According to LAK on r2SCAN geometries, an O atom (bonded to 1 Ga and 2 Zn; 3.91 Å from the defect) at interstitial H (charge +1; as a hydroxyl; nearest metals Zn at 2.4 Å, Zn at 2.4 Å, Zn at 2.4 Å, Ga at 2.4 Å and In at 2.7 Å) in InGaZnO₄ (amorphous, low density, 5.53 g/cm³) (remark: such values missed their lab check; a learned potential made the glass) has a quadrupole coupling C_Q of ¹⁷O of 4.79 MHz.